Computed values

amorphous HfO2 on amorphous SiO2, Hf atom (bonded to 6 O at 1.97 to 2.63 Å; 5.0 Å into the amorphous HfO2 from the interface) in a stack by PBEsol ΔSCF on HSE06 geometries (remark: atoms' shifts narrowly missed their lab check; one small model of the interface; the frozen core made Hf's shifts 21% too large in test molecules) => ΔBE(Hf 4f) vs. the amorphous HfO2 interior mean -0.27 eV, initial-state ΔBE(Hf 4f) vs. mean line in the a-HfO2 interior -0.34 eV, Hf 4f binding-energy shift due to final-state effects (reference: average line inside the amorphous HfO2 film) 0.07 eV